compound  symmetry  case  functional  remark  result  experiment
PdTeS  P212121  -  DFT-LDA  -  theoretical band gap 0.00 eV  -
ZrTiMn2Co2  Imm2  1 + 1 superlattice  WC  doubtful: it includes the strain energy of another functional's geometry  formation energy -0.29 eV/atom  -
AgCdFeNiZn₄  Pmm2, No. 25  periodic 2/2 multilayer  PBEsol+DMFT  -  largest lasting moment of a d shell in the paramagnet 1.806 μB; largest instantaneous moment of a d shell 2.196 μB; mass enhancement of the quasiparticles 4.185  -
Ir3Ni2  R-3m  -  r2SCAN meta-GGA  -  formation energy 0.03 eV/atom  -
MoCoIr2  P4/mmm  -  rVV10  doubtful: it includes the strain energy of another functional's geometry  formation energy -0.13 eV/atom  -
Au₄Ba₃Pd₄Pt  P2, No. 3  periodic 2/2 multilayer  r2SCAN meta-GGA  -  density of states within about 0.4 eV of the Fermi level 0.292 states/eV per atom  -
CdHgC2N4  R-3m  2 + 2 superlattice  PET-MAD-S 1.6 (machine-learned potential)  -  formation energy 0.17 eV/atom  -
HfO₆Pb₂Zr  Amm2, No. 38  periodic 1/1 multilayer  DFT-LDA  doubtful: it includes the strain energy of another functional's geometry  formation energy -2.83 eV/atom  -
AuO₂Y  P6₃/mmc, No. 194  -  r2SCAN meta-GGA  -  volume 16.5 Å³/atom  -
Co₄MgZr  F4̄3m, No. 216  -  r2SCAN meta-GGA  doubtful  elastic constant C11 114.6 GPa; elastic constant C12 152.6 GPa; elastic constant C44 20.69 GPa; orbital moment of the most magnetic element 0.084 μB  -
CoS₃V  P2₁/m, No. 11  -  r2SCAN meta-GGA  -  volume 15.1 Å³/atom  -
BaAg2ZnSi  Imm2  -  HSE06 hybrid DFT  -  formation energy -0.14 eV/atom  -
AgBaCa  Cmcm, No. 63  -  DFT-LDA  doubtful: it includes the strain energy of another functional's geometry  formation energy -0.09 eV/atom  -
CdCr₂Hf₄Zn  Pmmm, No. 47  periodic 1/1 multilayer  MACE-MPA-0 (machine-learned potential)  -  formation energy -0.02 eV/atom  -
CoN  F-43m  -  r2SCAN meta-GGA  doubtful  formation energy 0.08 eV/atom  -
HfN₄Ru₂Zr  P2/m, No. 10  -  DFT-LDA  doubtful: it includes the strain energy of another functional's geometry  formation energy -1.07 eV/atom  -
Al₂Ru₃Ti  Cmmm, No. 65  -  PET-MAD-S 1.6 (machine-learned potential)  -  formation energy -0.78 eV/atom  -
InNb₂PdV₂  Cmm2, No. 35  periodic 2/2 multilayer  vdW-DF-cx  -  theoretical band gap 0.00 eV  -
AlTa₂W  P4/mmm, No. 123  -  MS2  doubtful: it includes the strain energy of another functional's geometry  formation energy -0.10 eV/atom  -
alpha-CuInSe₂  -  -  r2SCAN meta-GGA  -  formation energy -0.56 eV/atom  formation enthalpy = -200 kJ/mol, or -0.52 eV/atom
AsCdPSi  P4̄, No. 81  periodic 2/2 multilayer  SevenNet-l3i5+D3(BJ) (machine-learned potential)  -  bulk modulus 69 GPa  -
GeNi₃Te₂  -  freestanding sheet, bilayer, 0° twist, Te atop Te  r2SCAN+D3(BJ)  -  density of states within about 0.2 eV of the Fermi level 0.527 states/eV per atom; binding energy of the two layers 0.381 J/m²  -
As₂Ba₂CaCd₂MgSb₂  Cm, No. 8  -  HSE06 hybrid DFT  -  theoretical band gap 0.83 eV  -
Ir₅Ta  Cmmm, No. 65  -  SevenNet-0 (machine-learned potential)  -  bulk modulus 338 GPa  -
Ir₃Rh₃Sn₂  R3̄m, No. 166  periodic 2/2 multilayer  r2SCAN meta-GGA  -  density 15.17 g/cm³; mean distance to the nearest neighbour 2.767 Å; lattice constant a 5.581 Å; lattice constant c 27.34 Å; mean distance from Rh to its 12 nearest neighbours 2.790 Å; mean distance from Ir to its 12 nearest neighbours 2.791 Å  -
CuGa₂Hf₂ZnZr₂  R3m, No. 160  periodic 4/4 multilayer  SevenNet-0 (machine-learned potential)  -  volume 18.1 Å³/atom  -
FeNi₂Pd  P4/mmm, No. 123  -  DFT-LDA  doubtful: it includes the strain energy of another functional's geometry  formation energy -0.01 eV/atom  -
CoMnSi  Pnma, No. 62  -  optB88-vdW  doubtful: it includes the strain energy of another functional's geometry  formation energy -0.36 eV/atom  -
Hg₂Mg₄S₂SeTe₃  Cm, No. 8  -  TASK  -  electron effective mass 0.17 m_e  -
AuCuHf₂Sc₄  Pmmm, No. 47  periodic 1/1 multilayer  PBEsol+SOC  -  density of states within about 0.4 eV of the Fermi level 1.129 states/eV per atom  -
C₂MoTa  P6̄m2, No. 187  periodic 4/4 multilayer  DFT (PBEsol)  -  formation energy -0.22 eV/atom  -
Ga₂SSe₂  I4₁md, No. 109  -  PET-OMat-S (machine-learned potential)  -  bulk modulus 26 GPa  -